PBE run on tribasic sodium phosphate (Na3PO4) (space group I-42m), keeping the Na3VO4 lattice finished: lowest zone-center optical phonon frequency (negative if imaginary) = 139.7 1/cm
SevenNet-l3i5 (machine-learned potential) run on Sc3AlO6 (space group R32) finished: lowest zone-center optical phonon frequency (negative if imaginary) = 144.1 1/cm
PET-MAD-S 1.6 (machine-learned potential) run on InGaAlP3 (space group P3m1) finished: lowest zone-center optical phonon frequency (negative if imaginary) = 61.62 1/cm
r2SCAN+D3(BJ)-ATM run on WSeTe (space group P6_3mc), (0001) biaxial strain, ε = -2.25% finished: lowest zone-center optical phonon frequency (negative if imaginary) = 21.22 1/cm, mean clamped-ion dielectric constant = 13.06
PBE run on tetragonal perovskite lead titanium oxide, uniaxially strained by +1.5% along [100] finished: lowest zone-center optical phonon frequency (negative if imaginary) = 92.95 1/cm
PBE run on TiVC2 (space group P4/mmm) finished: lowest zone-center optical phonon frequency (negative if imaginary) = 280.0 1/cm
r2SCAN run on wurtzite indium(III) antimonide finished: lowest zone-center optical phonon frequency (negative if imaginary) = 32.15 1/cm
PBE+D3(BJ) run on ZrSnS4 (space group P2/m), at p = 1 GPa finished: lowest zone-center optical phonon frequency (negative if imaginary) = 43.39 1/cm
EAM (force field) run on PtCu6 (space group R-3m) finished: lowest zone-center optical phonon frequency (negative if imaginary) = 36.76 1/cm
SevenNet-l3i5 (machine-learned potential) run on Ni7AuIn4 (space group P2/m) finished: lowest zone-center optical phonon frequency (negative if imaginary) = 17.66 1/cm
LDA run on TlAlPAs (space group R3m) finished: lowest zone-center optical phonon frequency (negative if imaginary) = 50.92 1/cm
MACE-MPA-0 (machine-learned potential) run on Cu2InAlO4 (space group P2/m) finished: lowest zone-center optical phonon frequency (negative if imaginary) = 91.02 1/cm
CHGNet 0.3.0 (machine-learned potential) run on LuPb2AsO6 (space group P4/mmm) finished: lowest zone-center optical phonon frequency (negative if imaginary) = -313.4 1/cm
rev-vdW-DF2 run on 1T-tantalum(IV) selenide, (0001) biaxial strain, ε = -2.25% finished: lowest zone-center optical phonon frequency (negative if imaginary) = 153.1 1/cm
PBEsol run on ScFe2 (space group Fd-3m) finished: lowest zone-center optical phonon frequency (negative if imaginary) = 195.7 1/cm
PBE run on hexagonal dilithium peroxide (space group P6_3/mmc), uniaxially strained by +0.8% along [11-20] finished: lowest zone-center optical phonon frequency (negative if imaginary) = 126.5 1/cm, mean clamped-ion dielectric constant = 3.158, polarization-averaged long-wavelength refractive index = 1.777
PBEsol run on Ca3NSb (space group Pm-3m) finished: lowest zone-center optical phonon frequency (negative if imaginary) = 109.5 1/cm
LDA run on ScAu2 (space group Fd-3m) finished: lowest zone-center optical phonon frequency (negative if imaginary) = -49.16 1/cm
PET-OMat-S (machine-learned potential) run on Al2Ga2PAs3 (space group Pm) finished: lowest zone-center optical phonon frequency (negative if imaginary) = 77.25 1/cm
PBEsol run on CdTiCl6, free-standing 2D crystal, +0.8% in-plane biaxial strain finished: lowest zone-center optical phonon frequency (negative if imaginary) = 36.34 1/cm
PET-OMAD-S+D3(BJ) (machine-learned potential) run on AlPS2Te2 (space group C2), +3% biaxial strain in the (001) plane finished: lowest zone-center optical phonon frequency (negative if imaginary) = 52.90 1/cm
PBE run on thallium lead triiodide (TlPbI3) (space group Pm-3m) finished: lowest zone-center optical phonon frequency (negative if imaginary) = -38.21 1/cm
MEAM (force field) run on Fe3Co4 (space group R-3m) finished: lowest zone-center optical phonon frequency (negative if imaginary) = 76.37 1/cm
PET-OMat-S (machine-learned potential) run on ilmenite zinc tin trioxide, (0001) biaxial strain, ε_∥ = +3%, ε_⊥ = 0 finished: lowest zone-center optical phonon frequency (negative if imaginary) = 78.63 1/cm